DFT results

We ran r2SCAN on CoIn₅ in I4/mcm and found that its states at the Fermi level is 0.48 per eV per atom.
We ran r2SCAN on CrMn₄Ga in C2/m and found that its electrons per atom (filled shells, Cr 3d) is 5.0, its band centre from the Fermi level (filled shells, Cr 3d) is -2.67 eV, its electrons per atom (filled shells, Mn 3d) is 5.6, its band centre from the Fermi level (filled shells, Mn 3d) is -3.54 eV, its electrons per atom (filled shells, Ga 4s) is 1.4 and its band centre from the Fermi level (filled shells, Ga 4s) is -7.19 eV.
When Cs₂B₆H₆ in Fm3̄m is calculated with r2SCAN, the electron density of states mass is 1.4 m_e, the effective density of conduction states at 300 K is 4.4e+19 per cm³, the distance to the next conduction band is 0.84 eV, the hole mass is 7.1 m_e, the hole density of states mass is 11 m_e and the effective density of valence states at 300 K is 9.8e+20 per cm³.
We ran r2SCAN on Zr₃V₂Ga₃ in P6₃/mcm and found that its energy of formation is -0.52 eV per atom.
We ran r2SCAN on Mn₂SiS₄ olivine and found that its field gradient Vzz (Si) is -0.88 ×10²¹ V/m² and its field gradient's asymmetry (Si) is 0.39.
We ran r2SCAN on La₃Si₅ in Cmcm and found that its mean Bader basin volume (La) is 22.8 Å³ and its mean Bader basin volume (Si) is 22.5 Å³.
We ran r2SCAN on La₄AgCu₆S₁₀ in P1̄ and found that its field gradient Vzz (Ag) is 3.70 ×10²¹ V/m² and its field gradient's asymmetry (Ag) is 0.98.
When Sc₅RuIn₄ in P4/mmm is calculated with r2SCAN, the shear modulus is 31.6 GPa, the Young's modulus is 83.6 GPa, the Poisson ratio is 0.33, the density is 6.15 g/cm³, the hydrostatic bulk modulus is 78.5 GPa and the universal anisotropy index is 7.0.
We ran r2SCAN on CaSnSi₄O₁₀ in P4/ncc and found that its hole mass (in the ab plane) is 16 m_e and its hole mass (along c) is 23 m_e.
When Sr₂LaInO in P4/mmm is calculated with r2SCAN+rVV10, the wavelength (dip in reflectance) is 410 nm and the reflectance (dip in reflectance) is 36 %.
When LaRhPt in Imma is calculated with r2SCAN, the permittivity at 633 nm (ε1) is -7.3 and the permittivity at 633 nm (ε2) is 25.
We ran r2SCAN+rVV10 on C12H12N4O4Zn in P-1 and found that its electrons per atom (filled shells, N 2p) is 3.1, its band centre from the valence band top (filled shells, N 2p) is -5.19 eV, its electrons per atom (filled shells, H 1s) is 0.7 and its band centre from the valence band top (filled shells, H 1s) is -5.69 eV.